compound  symmetry  theory  real part of the dielectric function at 633 nm  imaginary part of the dielectric constant at a wavelength of 633 nm
double perovskite Ba2NiOsO6  -  r²SCAN+U  6.8  0.44
tetragonal MgPd5S  P4/mmm  r2SCAN meta-GGA  -10  21
Hf8Rh2O  C2/m  r2SCAN meta-GGA  0.34  22
tetragonal Ag3TeS4  I-42m  r²SCAN+rVV10  7.9  7.7
Ta8W  I4/mmm  r2SCAN meta-GGA  -2.2  9.8
orthorhombic InGa  Pmmm  r2SCAN meta-GGA  -50  21
hexagonal Hf4GeSiC2  P-6m2  r2SCAN meta-GGA  5.8  19
Ta5Al3C  P63/mcm  r2SCAN meta-GGA  5.2  24
orthorhombic ScCuP2  Fmm2  r2SCAN meta-GGA  11  21
Ca2Ni4GaAs3  P-4m2  r2SCAN meta-GGA  -3.0  12
monoclinic Pd4Cu2B  C2/m  r2SCAN meta-GGA  -8.3  14
tetragonal MgAuZn2  I-4m2  r2SCAN meta-GGA  -27  24
Pd5GaBi  P4/mmm  r2SCAN meta-GGA  -13  27
orthorhombic V2MnAl  Immm  r2SCAN meta-GGA  12  28
orthorhombic Sr3Pt4Ga4  Immm  r2SCAN meta-GGA  -7.0  14
Sc2Ga3Al  P63/mmc  r2SCAN meta-GGA  5.1  28
hexagonal ZrSbH  P-6m2  r2SCAN meta-GGA  2.9  27
Ta2NbGa  P4/mmm  r2SCAN meta-GGA  0.57  32
tetragonal BaSc2P2  I4/mmm  r²SCAN+rVV10  7.0  4.7
tetragonal IrCuSn4  I4/mcm  r2SCAN meta-GGA  7.3  33
orthorhombic VMo3Cr4  Pmmm  r2SCAN meta-GGA  8.5  37
Cs2PaW3O12  R-3m  r2SCAN meta-GGA  4.3  0.12
monoclinic LaMgInBi3  P21/m  r²SCAN+rVV10  10  24
hexagonal GaTi4N2S  P-6m2  r2SCAN meta-GGA  -0.49  21